Compound; Space group; Case; Theory; Remark; Result
bulk diffusion of C in fcc Cu; -; -; r²SCAN; this method missed its lab check; activation energy including any defect formation 1.16 eV
monoclinic ZrO2; P21/c; C on O's site, on the O site with 3 Zr neighbours at a mean 2.09 Å, net spin 1 μB at charge +5 and 0 μB at charge +4, in a metastable form at charge +5; HSE; "it has rearranged away from the named sites; one charge is never the lowest (negative U); such energies were too low in their lab check"; vertical emission energy if radiative (electron capture at charge +5) 2.11 eV
H-saturated Si(100)-2×1 (two H per dimer, one on each Si); -; "band of the antisymmetric C-H stretch of CH3 bonded to N (mixed with the antisymmetric C-H stretch of CH3 bonded to C; the higher in wavenumber of 2 such; 2 modes per cell) at the reacting site after the step Si-H* + Mo(NtBu)2(NMe2)2 → Si-Mo(NtBu)2(NMe2)* + HNMe2, 1.2 nm² surface cell"; GGA-PBEsol; the product may have lower forms; mean length of the stretching bonds 1.101 Å
monoclinic gallia; -; O-site S next to Ga-site Li, charge -1, spin 1/2, on the Ga site with 4 O at a mean 1.84 Å and the O site with 3 Ga at a mean 1.91 Å, about Cs symmetry, nucleus: O with 2 Ga at 1.79 to 1.84 Å and 1 Li at 1.82 Å, 2.86 Å from the atom with the most spin, mean of 2 alike; r2SCAN on HSE06 geometries; this charge is never the stable one; "quadrupole coupling eQVzz/h of ¹⁷O -5.30 MHz; net spin on the atom (in its Voronoi cell) 0.079 electrons"
HCl-modified (4.1 nm⁻²) reconstructed a-SiO2 surface with OH; -; recoil ejection of SiCl2 from the surface, single-trajectory MD, 24.4 eV recoil of the whole SiCl2 group along the outward surface normal, 2 Si-O bonds to the surface, Si 2.29 Å below the highest atom, 1.45 nm² cell, 0 K, departing fragment including ligands taken along by the kicked atoms and excluding any that broke off; r2SCAN molecular dynamics; a learned potential made the glass; "kinetic energy of the departing fragment along the normal (at 7.84 fs) 21.83 eV; kinetic energy of the departing fragment along the normal (at 15.82 fs) 17.70 eV; kinetic energy of the departing fragment along the normal (at 25.54 fs) 13.09 eV; kinetic energy of the departing fragment along the normal (at 35.95 fs) 9.79 eV; kinetic energy of the departing fragment along the normal (at 47.95 fs) 8.33 eV; kinetic energy of the departing fragment along the normal (at 61.45 fs) 5.85 eV"
thermal ALD of IrAl on Al/Ir-terminated IrAl(110) from IrF6, then Al(CH3)3; -; doses: 10 Pa for 2 s then 100 Pa for 10 s, with 5 s purges; a mean-field microkinetic model on RPBE//rev-vdW-DF2 (worse than guessing on published processes); "this model missed its lab check; saturation is unsure, as dense layers rebuild the surface; no growth of IrAl, with solid C favoured; that may be false, as this functional puts deposition too far uphill"; "net Al growth per cycle (100 °C) -0.018 atoms/nm²; net Ir growth per cycle (100 °C) 0.00 atoms/nm²; net Al growth per cycle (200 °C) 0.00 atoms/nm²; net Ir growth per cycle (200 °C) 0.054 atoms/nm²"
3C-carborundum; F-43m; C vacancy next to Si-site P, 3C polytype, charge +2, spin 1/2, about C3v symmetry, nucleus: C with 4 Si at 1.88 to 1.89 Å, 4.68 Å from the atom with the most spin, mean of 3 alike; PBEsol on HSE06 geometries; -; "isotropic ¹³C hyperfine coupling a 4.10 MHz; axial ¹³C hyperfine coupling b (A∥ = a + 2b) 1.53 MHz; net spin on the atom (in its Voronoi cell) 0.014 electrons"
α-quartz germanium oxide; -; O-site F next to Ge-site Al, defect charge +1, electron spin 1/2, point symmetry ~C1; PBEsol on HSE06 geometries; HSE06, which gave the structure, may spread the hole too far; "net spin on all the Al atoms -0.01 electrons; net spin on all the F atoms 0.00 electrons; net spin on all the Ge atoms -0.01 electrons; net spin on all the O atoms 1.02 electrons"
bare (0001) surface of α-Al2O3; -; "Br atom (bonded to Ti, and to Al of the surface; Br-Ti 2.77 Å, Br-surface Al 2.39 Å; one of 2 alike) of intact adsorbed TiBr4, areal coverage of 0.73 per square nanometer"; HSE06 ΔSCF on r2SCAN+rVV10 geometries; "its lab check passed, but had no case like this; partly dissociated, with a bond stretched by over 18%"; core-level Br 3d5/2 binding energy (from the vacuum level of the adsorbate-free surface, calibrated to one measured line) 74.40 eV
the reaction CH3C(CH)O* → CH2C(CH)O* + H* on Al/Cu-terminated η2-CuAl(001) (axes b < c < a); -; -; optB88-vdW//rev-vdW-DF2; the same calculation in rev-vdW-DF2 missed its lab check; activation barrier from the adsorbed reactant 1.36 eV
Hf0.5Zr0.5O2/SiO2 gate stack on Si(001); -; "interstitial H (charge -1; 1.6 Å into the amorphous Hf0.5Zr0.5O2 from the SiO2/Hf0.5Zr0.5O2 interface nearest the channel's lower face; nearest its centre are H at 0.0 Å, Hf at 1.8 Å and O at 2.4 Å) in a stack"; PBEsol on HSE06 geometries; "atoms' shifts narrowly missed their lab check; one small model of the interface; includes a wider rearrangement of the stack"; "initial-state O 1s binding-energy shift caused by the defect (one atom 2.6 Å from the defect's centre) 0.10 eV; initial-state O 1s binding-energy shift caused by the defect (one atom 2.8 Å from the defect's centre, the lower in value of 2 sorts there) -0.16 eV; initial-state O 1s binding-energy shift caused by the defect (one atom 2.8 Å from the defect's centre, the higher in value of 2 sorts there) 0.05 eV; initial-state Si 2p binding-energy shift caused by the defect (one atom 2.9 Å from the defect's centre) -0.31 eV; initial-state Zr 3d binding-energy shift caused by the defect (one atom 3.3 Å from the defect's centre) -0.08 eV; initial-state O 1s binding-energy shift caused by the defect (one atom 3.3 Å from the defect's centre) 0.04 eV"
wurtzite GaN; P63mc; Fe on Ga's site next to interstitial F, net spin 3 μB at charge +1 and 4 μB at charge 0, in a metastable form at charge +1; DD-r2SCAN; "the same atoms are lower as another defect; the pair isn't bound at some charges"; "transition level above valence band (+1/0) 0.18 eV; transition level below conduction band (+1/0) 3.51 eV"
zinc-blende GaAs; F-43m; Ga on As's site next to Te on As's site, in its lowest form at each charge; r²SCAN; the spin is unsure; "relaxation volume (charge +1, Fermi level at the valence band top) 18.8 Å³; relaxation volume (charge +1, Fermi level at the conduction band bottom) 36.5 Å³; slope of the formation energy with tensile biaxial strain in the (001) plane (charge +1, Fermi level at the valence band top, minimum over orientations) -115 meV/%; slope of the formation energy with tensile biaxial strain in the (001) plane (charge +1, Fermi level at the valence band top, maximum over orientations) -63 meV/%; slope of the formation energy with tensile strain under uniaxial stress along [110] (charge +1, Fermi level at the valence band top, minimum over orientations) -82 meV/%; slope of the formation energy with tensile strain under uniaxial stress along [110] (charge +1, Fermi level at the valence band top, maximum over orientations) 22 meV/%"
a-InGaZnO4 (6.9 OH/nm²); -; "band of the Ga-O stretch of OH bonded to Ga (mixed with the Al-C stretch of CH3 bonded to Al; the higher in wavenumber of 2 such; 2 modes per cell) at the reacting site after the step O-H* + O-AlMe2* → (O)2AlMe* + CH4 (earlier: AlMe3 monomer binds at O-H and loses Me as CH4), 1.2 nm² surface cell"; GGA-PBEsol; "not checked against measurements; one small patch, and a learned potential made the glass; another conformer than in r2SCAN+rVV10; the product may have lower forms"; infrared intensity (per cell, field normal to the surface) 26 km/mol
clean TiN(100); -; one impact of a neutral 50 eV Ar atom, incident at 75° from the normal, on a line that passes 1.63 Å from N at the top and 1.45 Å from Ti 0.2 Å below the top, slab at 0 K, depths below the host's highest atom, negative above it; r2SCAN molecular dynamics; one trajectory, not a mean; "kinetic energy of the slab (at 0.8 fs) 0.00 eV; kinetic energy of the slab (at 5 fs) 0.00 eV; kinetic energy of the slab (at 9.2 fs) 0.00 eV; kinetic energy of the slab (at 13.4 fs) 0.00 eV; kinetic energy of the slab (at 17.6 fs) 0.00 eV; kinetic energy of the slab (at 21.8 fs) 0.00 eV"
Pca2_1 Hf0.5Zr0.5O2 (010) slab in vacuum (6 cation layers); -; both faces modified, each with 1 × (2 Cl replacing one O) per 27 Å² cell, Hf and Zr occupying alternate planes, polar along c; PBEsol on r2SCAN+rVV10 geometries; "not checked against measurements; the bare film is only metastable"; energy change from the bare film (per O replaced by 2 Cl, taking up HCl and giving off H2O, negative if favorable) -1.404 eV
bare Ge(111), with adatoms and rest atoms (2×2); -; etch step SF4(g) → F (on 1 Ge) + SF3 (on 1 Ge) (SF4 breaking its S-F bond), 1.66 nm² cell; r2SCAN+rVV10; not checked against measurements; "adsorption energy before reaction (negative if bound) -0.47 eV; reaction energy (from the separated reactants to the product) -2.27 eV"
MgSiO3 (amorphous); -; one Ar atom, deepest energy well in a single cell, centered 2.69 Å from the closest atom of the undisturbed matrix, with a closest contact of 2.82 Å between Ar and O; r2SCAN+rVV10; "not checked against measurements; a learned potential made the glass"; "solution energy (from the free gas, negative if bound) -0.06 eV; zero-point correction to the solution energy 0.02 eV"
monoclinic hafnium dioxide; -; Hf-site Zr next to Hf-site La, spin-polarized, total moment 1 μB at charge state 0 and 0 μB at charge state -1; DD-r2SCAN; "from an extrapolated curve; such values missed their lab check"; "relaxation energy (charge 0, from the geometry of charge -1) 1.21 eV; Huang Rhys factor (charge 0, from the geometry of charge -1) 39"
parallel bilayer of H-WTe2 on GaS midway between AbbA BcB and AbbA CaC stacking; -; sites labeled bottom to top, uppercase for anions and lowercase for cations, strained to the same lattice parameter; rev-vdW-DF2; "not checked against measurements; sensitive to the choice of valence shells"; "energy relative to AbbA BcB stacking 7.81 meV per unit cell; interlayer spacing between the facing atomic planes 3.433 Å"
dinickel silicide; Pnma; structure type Co2Si, lattice parameters b < a < c, [100] tensile test under uniaxial stress conditions; r²SCAN; -; "volume change (at 1% tensile strain) 0.4 %; volume change (at 2.5% tensile strain) 1.0 %; volume change (at 3.8% tensile strain) 1.5 %; volume change (at 4.4% tensile strain) 1.7 %; volume change (at 5% tensile strain) 1.9 %; volume change (at 6.2% tensile strain) 2.3 %"
ZnSe (F-43m) at 6.25% Cu occupancy of the Zn site (1.4×10²¹ Cu atoms per cm³); -; without spin-orbit coupling, periodic arrangement of neutral dopant atoms, undoped bulk r2SCAN cell dimensions; r²SCAN; not checked against measurements; theoretical band gap of the undoped host 1.850 eV
AlI2 adsorbed on Al-terminated NiAl(100); -; -; RPBE//rev-vdW-DF2; "the same calculation in rev-vdW-DF2 missed its lab check; an adsorbate has partly split; some starts fell apart, so it may be short-lived"; formation energy (against Al(s), HI(g) and H2(g)) -3.06 eV
interstitial O near the interface of orthorhombic Hf0.5Zr0.5O2(100) on amorphous SiO2; -; 0.4 Å into the orthorhombic Hf0.5Zr0.5O2 from interface 1, bonded to 1 Hf + 2 O at charge +2, bonded to 1 Hf + 1 Si + 1 Zr at charge -2; HSE; "one site in one model; the defect moves or rebonds away from this site; this method missed its lab check"; isotropic O-17 hyperfine coupling of the atom with the most spin (charge state -1) -43.3 MHz